Calculated properties

NH2/NH-terminated amorphous Si3N4 (4.3 NH2/nm², 4.3 NH/nm²), reaction N-H* + Ru(EtCp)2 → N-Ru(EtCp)* + EtCpH (Ru(EtCp)2 = bis(ethylcyclopentadienyl)ruthenium) at a full inhibitor layer of benzoic acid (bound by PhCOOH + NH2* → C7H5O2* + NH3; 4.3 per nm²), less one molecule per cell,, 1.16 nm² cell, gas at 10 Pa
functional: transition-state theory on rev-vdW-DF2//r²SCAN+rVV10
remark: not checked against measurements; from a constrained structure, not a true saddle; its edge-sharing tetrahedra may be unusually reactive; one patch of a glass that a learned potential made; the final products' energy is unknown; the slab has a lower form; with estimated vibrations
common logarithm of the net per-site reaction rate in s⁻¹ at 150 °C, competition from other reactions ignored: -58.1
common logarithm of the net per-site reaction rate in s⁻¹ at 250 °C, competition from other reactions ignored: -47.3
common logarithm of the net per-site reaction rate in s⁻¹ at 350 °C, competition from other reactions ignored: -39.9